First-principles data

PBEsol gives lead at the tin position (next to 6 Au) in AuCuSn2 (P-6m2) (substitution level 1/16) (remark: doubtful) a density of states within about 0.4 eV of the Fermi level of 0.315 states/eV per atom.

r²SCAN predicts that zirconium at the niobium position in Al2NbRu (I-4m2) (doped with 20% zirconium) has a density of states within about 0.4 eV of the Fermi level of 0.435 states/eV per atom.

r²SCAN predicts that Sb substituting for Bi in Laves phase CsBi2 (Fd-3m) (1 in 16) (remark: doubtful) has a density of states within about 0.4 eV of the Fermi level of 0.336 states/eV per atom.

LAK gives phosphorus at the sulfur position in spinel Co2NiS4 (doped with 12.5% phosphorus) a density of states within about 0.4 eV of the Fermi level of 0.556 states/eV per atom.

PBEsol gives neutral antisite molybdenum on the tantalum sublattice (next to 2 Mo and 6 Ta) in MoTa (R-3m) (32 atoms per supercell) a density of states within about 0.4 eV of the Fermi level of 0.691 states/eV per atom.

r²SCAN predicts that a neutral Mo vacancy (site 2 of 2) in NbMoN2 (P3m1) (32-atom cell) has a density of states within about 0.4 eV of the Fermi level of 0.336 states/eV per atom.

r²SCAN predicts that MoSi8Ta2Ti (Pmm2) has a density of states within about 0.4 eV of the Fermi level of 0.415 states/eV per atom.

revPBE gives Sc5Si3 (P63/mcm) a density of states within about 0.4 eV of the Fermi level of 0.698 states/eV per atom.

r²SCAN predicts that TiP-type HfP has a density of states within about 0.4 eV of the Fermi level of 0.274 states/eV per atom.

PBEsol predicts that Ge4PdPt7Si4 (Cm) has a density of states within about 0.4 eV of the Fermi level of 0.254 states/eV per atom.

LDA gives AsSb3Zr5 (P6_3/mcm) a density of states within about 0.4 eV of the Fermi level of 0.536 states/eV per atom.

PBE gives tungsten at the tantalum position in PbSe2Ta (P-6m2) (doped with 11.1% tungsten) (remark: doubtful) a density of states within about 0.4 eV of the Fermi level of 0.321 states/eV per atom.

PBEsol predicts that a neutral La-on-Ti antisite in LaTiGe2 (Cmcm) (32-atom cell) has a density of states within about 0.4 eV of the Fermi level of 0.684 states/eV per atom.

optB88-vdW predicts that a neutral S vacancy (site 1 of 6) in HfNbSnS6 (P3m1) (36-atom cell) has a density of states within about 0.4 eV of the Fermi level of 0.269 states/eV per atom.

WC gives a sheet of TaPt3S8 (remark: doubtful) a density of states within about 0.4 eV of the Fermi level of 0.272 states/eV per atom.

PBEsol gives a neutral O vacancy (site 8 of 8) in NbWTi2O8 (Cm) (36-atom cell) a density of states within about 0.4 eV of the Fermi level of 0.257 states/eV per atom.

PBE predicts that zirconium at the tantalum position in Nb3Ta (Fm-3m) (substitution level 1/8) has a density of states within about 0.4 eV of the Fermi level of 1.409 states/eV per atom.

PW91 predicts that sulfur at the phosphorus position in BaCuP (P6_3/mmc) (substitution level 1/8) (remark: doubtful) has a density of states within about 0.4 eV of the Fermi level of 0.251 states/eV per atom.

r2SCAN+rVV10 gives gallium at the lead position in PbSe3Si (R3m) (doped with 25% gallium) a density of states within about 0.4 eV of the Fermi level of 0.124 states/eV per atom.

r²SCAN predicts that nitrogen at the carbon position (site 4 of 4) in C4GeSi3Sn2 (Cm) (substitution level 1/12) has a density of states within about 0.4 eV of the Fermi level of 0.147 states/eV per atom.

optB88-vdW gives a neutral O vacancy in α-SnO (P4/nmm) (under -0.75% of biaxial strain in the (001) plane, 32-atom cell) a density of states within about 0.4 eV of the Fermi level of 0.052 states/eV per atom.

r²SCAN predicts that lead at the tin position (site 6 of 6) in AuCu2Sn3 (Cm) (doped with 16.7% lead) has a density of states within about 0.4 eV of the Fermi level of 0.344 states/eV per atom.

r²SCAN gives C14 ZrAl2 (P63/mmc) a density of states within about 0.4 eV of the Fermi level of 0.341 states/eV per atom.

PBEsol predicts that Na3Rb (Fm-3m) has a density of states within about 0.4 eV of the Fermi level of 0.584 states/eV per atom, a Drude plasma energy (mean over directions) of 4.071 eV and a resistivity times mean free path, ρλ (mean over directions) of 21.80 10⁻¹⁶ Ω m².